Computed values

- one Fe atom on free-standing monolayer 1H-WSe2 with two neighbouring empty Se columns: RPBE on r2SCAN+rVV10 geometries (remark: not checked against measurements; assumes that the spin changes freely; leaving the opening costs more) energy barrier for passing through the monolayer from the landing site 0.99 eV
- one manganese atom on free-standing monolayer 1H-WSe2 with one tungsten vacancy: rev-vdW-DF2 on r2SCAN+rVV10 geometries (remark: not checked against measurements; leaving the opening costs more; this method shows no barrier at that structure) Eb(top→bottom) through the sheet, referenced to the landing site -0.15 eV, penetration barrier from below, relative to the landing site -0.14 eV
- single Ga atom on free-standing monolayer 1H-WS2 with a V_WS3 vacancy complex (one W and three neighbouring S, cut from the upper face): r2SCAN+rVV10 (remark: not checked against measurements; a trap on the path costs more to leave; from below, a trap on the path costs more to leave; leaving the opening costs more) Eb(top→bottom) through the sheet, referenced to the landing site 0.37 eV, penetration barrier from below, relative to the landing site 0.33 eV
- one W atom on free-standing monolayer 1H-MoSe2 with O in place of one Se of the upper face: RPBE on r2SCAN+rVV10 geometries (remark: not checked against measurements; the top is a crossing of two electronic states; a trap on the path costs more to leave; from below, a trap on the path costs more to leave) Eb(top→bottom) through the sheet, referenced to the landing site 0.70 eV, penetration barrier from below, relative to the landing site 0.08 eV
- free-standing defect-free H-phase MoS2 monolayer with one Mo adatom, at 4% biaxial tensile strain: r2SCAN+rVV10 (remark: not checked against measurements; may not be converged; a trap on the path costs more to leave; assumes that the spin changes freely) energy barrier for passing through the monolayer from the landing site 0.25 eV
- one Zn atom on free-standing pristine monolayer GaSe: r2SCAN+rVV10 (remark: not checked against measurements) energy barrier for passing through the monolayer from the landing site 2.06 eV
- one Ti atom on free-standing graphene with a single C vacancy under 2% biaxial tensile strain: rev-vdW-DF2 on r2SCAN+rVV10 geometries (remark: not checked against measurements; leaving the opening costs more) energy barrier for passing through the monolayer from the landing site 3.57 eV
- single Au adatom on a free-standing h-BN monolayer containing a single N vacancy: RPBE on r2SCAN+rVV10 geometries (remark: not checked against measurements) Eb(top→bottom) through the sheet, referenced to the landing site 3.82 eV, penetration barrier from below, relative to the landing site 3.87 eV
- single K atom on freestanding pristine monolayer NbS2 in the 1H phase: rev-vdW-DF2 (remark: not checked against measurements) energy barrier for passing through the monolayer from the landing site 7.51 eV
- one Rh atom on free-standing monolayer 1H-MoS2 with a vacancy of one Mo and all its six S neighbours: r2SCAN+rVV10 (remark: not checked against measurements; the empty opening is metastable; the atom falls into the opening, which then holds it; leaving the opening costs more) energy barrier for passing through the monolayer from the landing site 0.00 eV
- single Mo atom on unsupported single-vacancy (SV) graphene, one C removed and the 3 vacancy-edge atoms exchanged for N: RPBE on r2SCAN+rVV10 geometries (remark: not checked against measurements; leaving the opening costs more) energy barrier for passing through the monolayer from the landing site 2.43 eV
- one Na atom on free-standing graphene with a single C vacancy under 2% biaxial tensile strain: RPBE on r2SCAN+rVV10 geometries (remark: not checked against measurements; the saddle is unconfirmed; assumes that the spin changes freely) energy barrier for passing through the monolayer from the landing site 5.00 eV
- one Co atom on free-standing monolayer 1H-MoSe2 with one Se vacancy in the upper face: r2SCAN+rVV10 (remark: not checked against measurements) Eb(top→bottom) through the sheet, referenced to the landing site 2.54 eV, penetration barrier from below, relative to the landing site 0.99 eV
- one Ni atom on free-standing monolayer 1T-PtSe2 with one Se vacancy in the upper face: HSE06+rVV10 on r2SCAN+rVV10 geometries (remark: not checked against measurements; this method shows no barrier at that structure) penetration barrier from below, relative to the landing site -0.03 eV
- single Pd atom on a freestanding h-BN monolayer with a tetravacancy made by removing one boron atom and its three nearest neighbours: r2SCAN+rVV10 (remark: not checked against measurements; the atom falls into the opening, which then holds it; leaving the opening costs more) energy barrier for passing through the monolayer from the landing site 0.00 eV
- single Nb adatom on suspended graphene with a Stone–Wales (55-77) defect: rev-vdW-DF2 on r2SCAN+rVV10 geometries (remark: not checked against measurements) energy barrier for passing through the monolayer from the landing site 3.52 eV
- one Li atom on free-standing pristine monolayer h-BN, at 2% biaxial tension: rev-vdW-DF2 on r2SCAN+rVV10 geometries (remark: not checked against measurements) energy barrier for passing through the monolayer from the landing site 6.12 eV
- free-standing monolayer 1H-MoS2 with one Re_Mo substitutional defect and one adsorbed Fe atom: RPBE on r2SCAN+rVV10 geometries (remark: not checked against measurements) energy barrier for passing through the monolayer from the landing site 2.19 eV
- single magnesium atom on free-standing graphene with a V2(555-777) defect: HSE06+rVV10 on r2SCAN+rVV10 geometries (remark: not checked against measurements) energy barrier for passing through the monolayer from the landing site 5.73 eV
- one Au atom on free-standing monolayer 1H-MoS2 with two S vacancies, one in each face and as close as they can be, at 2% biaxial tension: HSE06+rVV10 on r2SCAN+rVV10 geometries (remark: not checked against measurements; the top is a crossing of two electronic states; leaving the opening costs more) energy barrier for passing through the monolayer from the landing site 1.84 eV
- single Y atom on freestanding pristine monolayer MoTe2 in the 1H phase: rev-vdW-DF2 on r2SCAN+rVV10 geometries (remark: not checked against measurements; a trap on the path costs more to leave; assumes that the spin changes freely) energy barrier for passing through the monolayer from the landing site 1.07 eV
- free-standing monolayer h-BN with a four-atom hole (one N and its three neighbours) whose 6 rim atoms each carry one H, plus one adsorbed Mn atom: RPBE on r2SCAN+rVV10 geometries (remark: not checked against measurements) energy barrier for passing through the monolayer from the landing site 1.31 eV
- lone Re atom on free-standing defective graphene with a two-atom vacancy: rev-vdW-DF2 on r2SCAN+rVV10 geometries (remark: not checked against measurements; leaving the opening costs more) energy barrier for passing through the monolayer from the landing site 1.63 eV
- single Ru atom on freestanding GaSe monolayer with one Se vacancy in the top Se layer: r2SCAN+rVV10 (remark: not checked against measurements; a trap on the path costs more to leave; from below, a trap on the path costs more to leave; the highest hop lies on one face, not in the crossing; assumes that the spin changes freely; leaving the opening costs more) Eb(top→bottom) through the sheet, referenced to the landing site 3.00 eV, penetration barrier from below, relative to the landing site 0.09 eV
- single Au atom on unsupported graphene with one V_C point defect: r2SCAN+rVV10 (remark: not checked against measurements) energy barrier for passing through the monolayer from the landing site 2.57 eV
- one In atom on free-standing graphene with a trivacancy: HSE06+rVV10 on r2SCAN+rVV10 geometries (remark: not checked against measurements; a trap on the path costs more to leave; leaving the opening costs more) energy barrier for passing through the monolayer from the landing site 0.63 eV
- one Ir atom on free-standing pristine monolayer 1H-NbS2: rev-vdW-DF2 (remark: not checked against measurements; a trap on the path costs more to leave) energy barrier for passing through the monolayer from the landing site 1.97 eV
- single Y atom on freestanding GaS monolayer with one S vacancy in the top S layer: HSE06+rVV10 on r2SCAN+rVV10 geometries (remark: not checked against measurements; a trap on the path costs more to leave; from below, a trap on the path costs more to leave; the highest hop lies on one face, not in the crossing; leaving the opening costs more) Eb(top→bottom) through the sheet, referenced to the landing site 1.34 eV, penetration barrier from below, relative to the landing site 0.42 eV
- one Ag atom on free-standing monolayer 1T-SnS2 with two S vacancies, one in each face and as close as they can be: rev-vdW-DF2 on r2SCAN+rVV10 geometries (remark: not checked against measurements) energy barrier for passing through the monolayer from the landing site 0.70 eV, Eb for penetration through the sheet, from the most stable site 0.79 eV
- one Al atom on free-standing pristine monolayer InSe: HSE06+rVV10 on r2SCAN+rVV10 geometries (remark: not checked against measurements) energy barrier for passing through the monolayer from the landing site 0.68 eV
- single K atom on defective monolayer h-BN (divacancy, free-standing): HSE06+rVV10 on r2SCAN+rVV10 geometries (remark: not checked against measurements) energy barrier for passing through the monolayer from the landing site 4.93 eV
- one Rh atom on a free-standing h-BN sheet, one layer thick, with a 21.8° grain boundary built from 5-7 dislocation cores with B-B bonds: RPBE on r2SCAN+rVV10 geometries (remark: not checked against measurements) Eb(top→bottom) through the sheet, referenced to the landing site 3.15 eV, penetration barrier from below, relative to the landing site 2.29 eV